{"compound": "bare InP(110) surface", "system": "etch step CF4(g) → CF3 (on 1 P) + F (on 1 In) (CF4 breaking its C-F bond), 1.47 nm² cell", "method": "rev-vdW-DF2//r2SCAN+rVV10", "remark": "not checked against measurements", "activation barrier (from the adsorbed state) [eV]": 2.16, "transition-state energy (relative to the separated reactants) [eV]": 1.99, "reverse barrier [eV]": 2.49, "overall barrier (largest rise from any state to a later one) [eV]": 2.16}
{"compound": "monoclinic ZrO2", "system": "Cl–F defect pair (Cl_O–F_i), charge -1, spin 1/2, on the O site with 3 Zr at a mean 2.09 Å, about C1 symmetry, nucleus: Zr with 7 O at 2.06 to 2.28 Å, 3.16 Å from the atom with the most spin", "method": "r2SCAN on HSE06 geometries", "net spin on the atom (in its Voronoi cell) [electrons]": 0.138}